HSE06 run on tetragonal Be₂SnGeAs₄ (I4̄, No. 82) finished: calculated Eg = 1.3 eV
HSE06 run on triclinic PdAlF₆ (P1̄, No. 2) finished: calculated Eg = 2.9 eV
r2SCAN run on monoclinic Pd₃Au₂In₂ (C2/m, No. 12) finished: calculated Eg = 0.0 eV
HSE06 run on tetragonal Li₂AcAlO₄ (I4̄2m, No. 121) finished: calculated Eg = 5.9 eV
HSE06 run on cubic Cs₄(O₂)₆Cl (Im3̄, No. 204) finished: calculated Eg = 1.3 eV
r2SCAN run on trigonal CdMnPtO₆ (P3̄1c, No. 163) finished: calculated Eg = 0.0 eV
HSE06 run on tetragonal LaMnFeGe₂ (I4̄m2, No. 119) finished: calculated Eg = 0.0 eV
r2SCAN run on AcAgCr2O8 (P-3m1) finished: calculated Eg = 1.9 eV
r2SCAN run on hexagonal AcAgHg (P6̄m2, No. 187) finished: calculated Eg = 0.0 eV
HSE06 run on Ni2RhTe4 (Imma) finished: calculated Eg = 0.0 eV
r²SCAN+U run on tetragonal Mg₃₀CoVO₃₂ (P4/mmm, No. 123) finished: calculated Eg = 1.4 eV
r2SCAN run on rhombohedral Mg₂Co₃MnS₈ (R3̄m, No. 166) finished: calculated Eg = 0.0 eV
HSE06 run on rhombohedral Li₃Ce₃HfS₈ (R3̄m, No. 166) finished: calculated Eg = 2.5 eV
HSE06 run on monoclinic SrN₂I₂ (C2/m, No. 12) finished: calculated Eg = 5.2 eV
HSE06 run on monoclinic RbCrP₂SeS₆ (C2, No. 5) finished: calculated Eg = 3.1 eV
HSE06 run on monoclinic Tl₃RuCl₇ (Cm, No. 8) finished: calculated Eg = 1.5 eV
HSE06 run on monoclinic C₆H₄PbS₂ (P2₁/c, No. 14) finished: calculated Eg = 1.8 eV
HSE06 run on monoclinic CaP₂O₆ (Cc, No. 9) finished: calculated Eg = 7.7 eV
GW (G₀W₀@r²SCAN) run on cubic ordered AlSb₀.₁₂₅As₀.₈₇₅ (F4̄3m, No. 216) finished: calculated Eg = 2.0 eV
HSE06 run on trigonal Ba₂SnTe₃ (P3̄m1, No. 164) finished: calculated Eg = 1.9 eV
HSE06 run on CuAl3As2Se2 (P-4m2) finished: calculated Eg = 2.0 eV
r2SCAN run on tetragonal W₂Co₉Ni (P4/mmm, No. 123) finished: calculated Eg = 0.0 eV
HSE06 run on rhombohedral Sr₂Ni₂Ge (R3̄m, No. 166) finished: calculated Eg = 0.0 eV
HSE06 run on orthorhombic MgFeSiO₄ (Pnma, No. 62) finished: calculated Eg = 3.5 eV
r2SCAN run on monoclinic Ta₂RuPd₆ (C2/m, No. 12) finished: calculated Eg = 0.0 eV
HSE06 run on monoclinic Rb₂Ir₃NbO₁₂ (C2, No. 5) finished: calculated Eg = 0.5 eV
HSE06 run on orthorhombic BaCaEuSb₂ (Cmc2₁, No. 36) finished: calculated Eg = 0.4 eV
HSE06 run on trigonal Au₂GaTa₂Se₄ (P3m1, No. 156) finished: calculated Eg = 0.0 eV
HSE06 run on CsCeZn2Br8 (R-3) finished: calculated Eg = 4.2 eV
HSE06 run on Rb4Bi2O5 (Cm) finished: calculated Eg = 4.0 eV
r2SCAN run on cubic La₆Sn₂N (Fm3̄m, No. 225) finished: calculated Eg = 0.0 eV
HSE06 run on tetragonal Na₂SrZrF₈ (I4̄, No. 82) finished: calculated Eg = 8.6 eV